Computed values

1. IrHgAg$_2$F$_8$ [No. 10]: DFT (r2SCAN) d$_{NN}$(Ir–F) 1.93 angstrom, d$_{NN}$(Hg–F) 2.06 angstrom, d$_{NN}$(Ag–F) 2.39 angstrom
2. BaMg2Au2Ga2 [R-3m]: DFT (r2SCAN) number of electrons in occupied 5p states per Ba atom 6.0, occupied Ba 5p band center relative to the Fermi level -13.90 eV, number of electrons in occupied 5d states per Au atom 9.7, occupied Au 5d band center relative to the Fermi level -5.18 eV, number of electrons in occupied 4s states per Ga atom 1.6, occupied Ga 4s band center relative to the Fermi level -6.22 eV
3. C$_{19}$H$_{15}$NO$_5$ [No. 2]: r2SCAN+rVV10 number of electrons in occupied 2p states per C atom 2.7, barycentre of the filled part of the C 2p band referenced to the valence band edge E$_v$ -4.92 eV, number of electrons in occupied 1s states per H atom 0.7, barycentre of the filled part of the H 1s band referenced to the valence band edge E$_v$ -5.45 eV, number of electrons in occupied 2p states per O atom 4.4, barycentre of the filled part of the O 2p band referenced to the valence band edge E$_v$ -3.68 eV
4. Al$_3$La$_2$ [No. 43]: DFT (r2SCAN) bulk resistivity times mean free path along the axis where the product is largest 40.5 ×10⁻¹⁶ Ω m²